Calculated properties

Q: What does r²SCAN ΔSCF give for an O atom (neighbours In at 2.08 Å (which has 5 O), In at 2.11 Å (5 O), In at 2.18 Å (6 O); 2.24 Å from the defect) at an O vacancy (charge +2; the missing O was bonded to 3 In; nearest metals In at 2.2 Å, In at 2.3 Å, In at 2.5 Å, In at 3.4 Å and In at 3.4 Å) in amorphous indium-gallium oxide (2:1 In:Ga) (remark: not checked against measurements; a learned potential made the glass; without the cell's charged background, about 0.2 eV higher per unit of positive charge)?
A: The O 1s XPS binding energy shift vs. the mean over O atoms in the defect-free film is 0.49 eV.

Task: estimate the DFT (PBEsol) result for Re_6 cluster on the clean Ta-terminated θ-TaN(0001) surface (unreacted with the surface) (remark: the same calculation in r2SCAN+rVV10 missed its lab check; a larger cell may hold a lower, longer shape).
Answer: energy change on going from the flat-lying to the heaped or upright form 1.38 eV

Q: What does r2SCAN meta-GGA give for B_i diffusion in cubic ZnS (path: the lowest for long-range travel, charge +3) (remark: a rival form or path lies close; not checked against measurements)?
A: The lowest eigenvalue of the saddle-point elastic dipole tensor relative to the orientation-averaged ground state (positive for lattice expansion) is -7.1 eV, the middle principal value of the elastic dipole difference between the transition state and the orientational average of the ground state, positive for expansion is -4.2 eV and the largest principal value of the saddle-point elastic dipole tensor relative to the orientationally averaged ground-state dipole tensor (positive for lattice expansion) is -0.1 eV.

Q: What does BEEF-vdW on rescaled rev-vdW-DF2 geometries give for Hf_N in the outermost plane of the TiN(100) surface (Hf relaxes off the site) (remark: the same calculation in rev-vdW-DF2 missed its lab check on pure metals; metastable, as the impurity lies lower away from the site)?
A: The substitution energy E_sub, Hf on N site, μ_Hf = μ(bulk Hf), μ_N = μ(NH3, gas) − 3/2 μ(H2) is 5.04 eV and the segregation energy relative to the equivalent site 4.3 Å below the surface (negative if this site is favored) is -5.83 eV.

Task: estimate the PBEsol with a finer k-mesh on r²SCAN+rVV10 geometries result for a shorted capacitor of polar (Pca21) Hf0.5Zr0.5O2 (001) on Ti-ended TiN(111) and under Ta-ended TaN(111) (8 cation planes thick, ordered alloy, rock-salt TiN and rock-salt TaN strained to fit the film, abrupt single-domain model, polarization counted from cubic fluorite, at the top electrode) (remark: the same calculation in r2SCAN+rVV10 missed its lab check; an electrode reconstructed; includes any change in the interface's bonding).
Answer: n-type SBH difference between polarization states (away from minus toward the electrode) -0.73 eV

Task: estimate the HSE06 hybrid DFT result for an antimony-for-hafnium substitution in HfSiO4 (I41/amd, no. 141) (charge -2, spin 1/2, about D2d symmetry, nucleus: Si with 4 O at 1.61 to 1.65 Å, 3.03 Å from the atom with the most spin, mean of 2 alike) (remark: this charge is never the stable one).
Answer: Voronoi spin population of the atom 0.011 electrons, s-projected spin magnetization within the atom's PAW sphere -0.001 electrons, N_p↑ − N_p↓ in the atom's PAW sphere -0.003 electrons and atomic d spin population ρ_d (PAW sphere) -0.001 electrons

Q: What does r2SCAN meta-GGA give for Si (Fd-3m) with S on 0.781% of the Si sites (3.9×10²⁰ cm⁻³) (periodic array of neutral dopants, at the undoped r2SCAN lattice, site symmetry -43m) (remark: not checked against measurements)?
A: The mean nearest-neighbour distance of sulfur is 2.458 Å, the distance of S from the ideal lattice position is 0.00 Å and the average distance from the original host atom to its nearest neighbors before substitution is 2.357 Å.

Q: What does harmonic transition-state theory on optB88-vdW//rev-vdW-DF2 give for ring-opening reaction of cyclo[CCCHCHCCHCHCH]* to adsorbed CHCHCCCHCHCCH over Rh(100) (remark: the same calculation in rev-vdW-DF2 missed its lab check on barriers)?
A: The log10(k_f/s⁻¹) at 200 °C is 4.7, the log10(k_f/s⁻¹) at 300 °C is 6.3, the log10(k_f/s⁻¹) at 400 °C is 7.4 and the log10(k_rev/s⁻¹) at 300 °C is -4.8.

Task: estimate the r²SCAN+rVV10 result for an unsupported 6-cation-layer Hf0.5Zr0.5O2 (-111) slab cleaved from the monoclinic P21/c phase (Hf and Zr in alternate planes, with 2 H2O taken up on each face, doped with 1 Ti for Hf per 44 Å² cell, dopants in the outermost cation layer at the face with the higher vacuum level before doping) (remark: not checked against measurements).
Answer: E_sol (from rutile TiO2, releasing m-HfO2) 0.166 eV per Ti

Q: What does r2SCAN meta-GGA give for a Zn atom (bonded to 4 O; 3.95 Å from the defect) at an O vacancy holding one H (charge +1; as H on metal; the missing O was bonded to 4 Zn; nearest metals Zn at 1.9 Å, Zn at 2.0 Å, Zn at 2.1 Å, Zn at 3.1 Å and Zn at 3.1 Å) in amorphous indium-zinc oxide (1:5 In:Zn) (remark: not checked against measurements; a learned potential made the glass; without the cell's charged background, about 0.2 eV higher per unit of positive charge; with the core hole its sign may differ)?
A: The initial-state Zn 1s core-level shift (CLS) from the mean Zn binding energy in the defect-free film is 0.24 eV and the initial-state Zn 1s core-level binding energy shift relative to the same atom in the defect-free structure is -0.04 eV.

Task: estimate the r2SCAN meta-GGA result for interstitial copper neighboring a lanthanum-for-hafnium substitution in monoclinic HfO2 (P21/c, no. 14) (charge 0, atom: O with 1 Cu at 1.96 Å, 2 Hf at 2.11 to 2.12 Å and 1 La at 2.44 Å, 2.0 Å from the defect).
Answer: O Bader charge q (ground state) -1.28 e and Δq_Bader(O) relative to the pristine bulk 0.02 e

Q: What does DFT-LDA give for rocksalt Al0.75Sc0.25N co-doped with 8.33% Ti on the cation sublattice and 8.33% C on the anion sublattice (stress-free, one quasi-random Al32Sc12Ti4C4N44 cell) (remark: not checked against measurements)?
A: The lattice parameter a is 4.165 Å.

Q: What does binary-encounter-Bethe (BEB) theory on G0W0 levels//ωB97X-D3(BJ) give for gaseous SF5 (name: sulfur pentafluoride) (remark: not checked against measurements)?
A: The electron-impact TICS at 100 eV is 8.33 Å², the electron-impact TICS at 200 eV is 7.80 Å², the electron-impact TICS at 500 eV is 5.23 Å² and the electron-impact TICS at 1000 eV is 3.35 Å².

Q: What does B2GP-PLYP-D3(BJ)//ωB97X-D3(BJ) give for the gas-phase dissociative ionization e⁻ + MnCp(CO)2(N2) → Mn(CO)2(N2)⁺ + Cp + 2 e⁻ (remark: this method's mean absolute error is over its lab check's limit)?
A: The E_th (thermochemical, 0 K) is 11.75 eV.

Task: estimate the HSE06 (partly with r²SCAN force constants) + T-matrix and Boltzmann transport result for a selenium-for-oxygen substitution in beta-Ga2O3 (threefold (two octahedral Ga neighbors) O site, charge +2, Se relaxed off the site, no free-carrier scattering, 1e20 defects/cm³, 300 K, relaxation-time approximation) (remark: the same calculation in r2SCAN missed its lab check on dopants that give free carriers; the defect's scattering is probably a little low).
Answer: phonon frequency at 50% cumulative lattice thermal conductivity 1.9 THz and phonon MFP at 50% thermal conductivity accumulation 69 nm

Task: estimate the DFT (PBEsol) result for a single Sb adatom on a MoSe2 monolayer (unreacted with the surface) (remark: the same calculation in r2SCAN+rVV10 missed its lab check).
Answer: −E_ads, relative to the free atom (positive for stable adsorption) 0.33 eV

Task: estimate the HSE06 on r²SCAN geometries result for an O atom (bonded to 3 Ga; 2.93 Å from the defect) at an O vacancy (charge 0; the missing O was bonded to 3 Ga; nearest metals Ga at 1.4 Å, Ga at 1.5 Å, Ga at 2.8 Å, Ga at 3.4 Å and Ga at 3.6 Å) in amorphous gallium-zinc oxide (2:1 Ga:Zn) (remark: such values missed their lab check; a learned potential made the glass; includes a lasting rearrangement of the glass).
Answer: NQCC C_Q for ¹⁷O 5.83 MHz

Q: What does HSE06 hybrid DFT give for Ru on Zr's site in monoclinic ZrO2 (P21/c) (charge +1, spin 3/2, about C1 symmetry, nucleus: Zr with 7 O at 2.04 to 2.25 Å, 3.2 Å from the atom with the most spin) (remark: not checked against measurements; the sign means little, as η is near 1)?
A: The e²qQ/h (⁹¹Zr) is -19.3 MHz and the η_Q is 0.91.

Q: What does TASK give for interstitial H near the interface of nitrided SiO2 on Si(110) (0.5 Å into the amorphous SiO2 from interface 1, bonded to 1 N at charge +1, bonded to 1 Si at charge -1) (remark: one site in one model; the same calculation in HSE06 missed its lab check)?
A: The E(+1/-1) − E_V, with E_V of Si is 0.97 eV.

Task: estimate the optB86b-vdW result for a bilayer of GaSe-type GaInS2 (S-In-Ga-S from the bottom) on GaSe-type GaInS2 (S-Ga-In-S from the bottom) in AbbA CbbC stacking (sites lettered from the bottom, anions in capitals) (remark: not checked against measurements).
Answer: E_VBM − E_vac (top side) -6.045 eV and conduction band edge with respect to the vacuum level above the slab -4.562 eV

Task: estimate the r2SCAN meta-GGA result for an O atom (bonded to 2 In and 1 Zn; 2.84 Å from the defect) at an O vacancy with one H 2.1 Å away (charge -1; as H on metal; the missing O was bonded to 1 Ga and 3 Zn; the metals nearest to the vacant site are Ga at 1.7 Å, Zn at 1.8 Å, Zn at 2.0 Å, Zn at 2.6 Å and Zn at 2.7 Å) in a-InGaZnO4 (cooling rate 270 K/ps) (remark: such values missed their lab check; a learned potential made the glass; it may ionize in a larger cell; metals trap two of the electrons, and in HSE06 such forms are almost never as stable as charge +1; includes a lasting rearrangement of the glass).
Answer: NQCC C_Q for ¹⁷O 3.58 MHz and asymmetry parameter η of the electric field gradient tensor 0.72

Q: What does RPBE ΔSCF on r²SCAN+rVV10 geometries give for a surface W atom (bonded to H and 10 W, and to Si of the adsorbate; level with the adsorbate-free surface's top heavy atom; one of 2 alike) beside the adsorbed product of the step SiH2* → SiH* + H* (earlier: SiH4 dissociates at its bond to H, then the fragment gives H to the face) on bare W(110) (coverage 0.88 per nm²) (remark: its lab check passed, but had no case like this; the product may have lower forms)?
A: The W 4f7/2 core-level binding energy relative to E_F (calibrated against one experimental peak) is 31.13 eV and the W 4f7/2 CLS relative to the substrate component is -0.26 eV.

Q: What does r2SCAN meta-GGA give for a tungsten-for-aluminum substitution in gallium aluminum phosphide Ga3AlP4 (P-43m, no. 215) (an ordered alloy)?
A: The nearest-neighbor W-P distance (charge state +1) is 2.37 Å, the W displacement from the ideal lattice site, charge state +1 is 0.01 Å, the nearest-neighbor W-P distance (charge state 0) is 2.35 Å and the W displacement from the ideal lattice site, charge state 0 is 0.01 Å.

Q: What does r²SCAN+rVV10//rev-vdW-DF2 give for H2O adsorbed on Ru(0001) precovered with 1.3 hfac per nm² (1.59 nm² cell, hfac: hexafluoroacetylacetonate) (remark: the same calculation in rev-vdW-DF2 missed its lab check on clean surfaces)?
A: The adsorption energy ΔE_ads (exothermic negative) is -1.34 eV.